## (10-11)-oriented Sc2Hf3N4 surface [P-3m1, trigonal], 5.4 Å slab
DFT (PBEsol) results
work function: 3.40 eV

## Zr4Ru7Ge6 [Im-3m], Si substituting for Ge, 1 in 12
DFT (r2SCAN) results
density of states within about 0.4 eV of the Fermi level: 0.502 states/eV per atom

## Ba2CoNiGa4 [P-1, triclinic]
HISS results
remark: doubtful: it includes the strain energy of another functional's geometry
energy of mixing from BaNiGa2 and BaCoGa2 in the Cmcm structure: -2.483 meV/atom

## In2Bi2Se5 [P-3m1, trigonal], gallium substitutional on indium (Ga_In), 1 out of 14
r²SCAN+D3(BJ) results
remark: doubtful: it includes the strain energy of another functional's geometry
substitution energy: 0.20 eV

## HfIrPtNi [Pmmm, orthorhombic], gold substitutional on platinum (Au_Pt), 1 out of 8
DFT (r2SCAN) results
substitution energy: 1.05 eV

## GeTe, Se substituting for Te in a sheet, 11.1% Se
DFT (PBEsol) results
density of states within about 0.4 eV of the Fermi level: 0.002 states/eV per atom

## (11-20)-oriented CsRbO surface [R3m, rhombohedral], 8.2 Å slab
DFT (LDA) results
remark: doubtful: it includes the strain energy of another functional's geometry
surface energy: 0.29 J/m²

## Zr3PtCu2Al3 [P-62m], (10-10) surface, 5.7 Å film
EAM (force field) results
surface energy: 1.85 J/m²

## Ti5NbRu6 [Immm], (001) surface, 19.5 Å film
PET-MAD-S 1.6 (machine-learned potential) results
surface energy: 2.67 J/m²

## (11-20)-oriented GaAl3P3As surface [P3m1, trigonal], 5.8 Å slab
DFT (PBEsol) results
electron affinity: 4.60 eV

## Mg3Al13 [Amm2]
hybrid DFT (HSE06) results
density of states within about 0.4 eV of the Fermi level: 0.311 states/eV per atom

## (11-20)-oriented InCdTiCl6 surface [P312, trigonal], 13.2 Å slab
HSEsol results
largest spin moment on one atom: 0.867 μB